DFT results

Task: estimate the DFT (r2SCAN) result for TiNiCuSi2 (space group I-4m2) (remark: without LO-TO splitting).
Answer: highest Γ-point phonon frequency 565 cm⁻¹

Task: estimate the r2SCAN+D3(BJ) result for YInS3 (space group Cmc21).
Answer: directionally averaged hole effective mass (harmonic mean) 0.647 mₑ